DFT results

r2SCAN gives cubic Al8PdPt3 in Pm-3m, no. 221 (remark: doubtful) a DOS within ~0.4 eV of EF of 0.323 states/eV per atom.
PET-OMAD-S (machine-learned potential) predicts that hexagonal LuN2V in P63/mmc, no. 194 (cell parameters taken from LuNbN2) has a bulk elastic modulus of 158 GPa.
AM05 predicts that monoclinic SSeZn2 in Cm, no. 8 (Cm-type order, 61% pairs of dissimilar atoms) (remark: doubtful: it includes the strain energy of another functional's geometry) has a total energy with respect to the Cm configuration with 44% unlike-atom pairs of -2.997 meV per atom.
HSE06 gives tetragonal Al4Cu3Ru in P4/mmm, no. 123 a computed electronic band gap of 0.00 eV.
PET-OMat-S (machine-learned potential) predicts that hexagonal AlCu2Ti in P63/mmc, no. 194 (+0.75% (0001) biaxial strain) has a strain energy Es of 1.404 meV per atom and a mean in-plane normal stress in the tension-positive convention of 2.096 GPa.
mTASK predicts that triclinic C8H6N2O2Se4 in P-1, no. 2 (+1.6% (100) biaxial strain) has a hole conductivity effective mass (directional harmonic mean) of 0.628 m0.
r2SCAN predicts that hexagonal TaTi5 in P-62m, no. 189 has a lattice constant a of 5.077 Å, a lattice constant c of 4.700 Å, a D_calc of 6.653 g/cm3 and a mean nearest-neighbor separation of 2.892 Å.
PBEsol gives orthorhombic Al6Co5Ru in Cmmm, no. 65 (remark: without LO-TO splitting) a highest optical phonon frequency at Γ of 424 1/cm.